DFT results

- PbRu2ZrO6 (P4/mmm): DFT (PBEsol) softest optical mode frequency at q = 0 (negative if unstable) -295.9 cm-1
- L12 Pt3Fe (Pm-3m): PW91 net magnetization 1.08 μB per atom [measured: Pt3Fe (disordered, Fm-3m): saturation moment per atom = 1 μB (disordered by plastic deformation, 24.9 at.% Fe)]
- In2PAs (P-4m2, No. 115), shear strain of +1.2% between the [110] and [001] directions: DFT (PBEsol) average distance from each atom to its closest neighbor 2.569 Å, d_min(In–first shell) 2.555 Å, distance from In to its farthest first-shell neighbor 2.618 Å
- Cs2PtI6 (Fm-3m): DFT (r2SCAN) (remark: doubtful) direction-averaged optical dielectric constant 4.673, zero-frequency electronic refractive index (directional average) 2.162
- YTaSe2Te2 (P-6m2): PBE+D3(BJ) lattice parameter a 3.842 Å, unit-cell edge length c 12.28 Å, mass density 7.222 g/cm^3, average distance from each atom to its closest neighbor 2.811 Å
- TiSiO4 (P2): DFT (PBE) (remark: doubtful: it includes the strain energy of another functional's geometry) formation energy -2.91 eV atom⁻¹
- Lu2CaS4 (Fd-3m, No. 227): LAK (remark: doubtful: it includes the strain energy of another functional's geometry) formation energy -2.40 eV atom⁻¹
- Hf2ZrTiO8 (P-42m), +2.4% biaxial strain in the (001) plane, other dimensions held: HSEsol calculated minimum direct band gap 5.013 eV
- NbAg (P-6m2): DFT (r2SCAN) density of electronic states g(E) within roughly 0.2 eV on either side of the Fermi level 0.771 states/eV per atom, ⟨v_F⟩ 5.805 10⁵ m/s
- ZrCl4 (P2/c, No. 13), +1.5% biaxial strain in (010), no Poisson relaxation: PET-OMat-S+D3(BJ) (machine-learned potential) energy difference ΔE with respect to the unstrained lattice 1.152 meV/atom, direction-averaged in-plane stress σ_ip (positive for tension) 0.416 GPa
- NbW (Pm-3m): PW91 (remark: doubtful: it includes the strain energy of another functional's geometry) energy relative to the Cmmm phase 4.31 meV/atom
- CuO (P4_2/mmc, No. 131): DFT (PBE) lattice parameter a 2.949 Å, unit-cell edge length c 5.151 Å, mass density 5.898 g/cm^3, average distance from each atom to its closest neighbor 1.958 Å, d_min(Cu–first shell) 1.958 Å, distance from Cu to its farthest first-shell neighbor 1.958 Å [measured: CuO (C2/c): density = 6.48 g/cm³]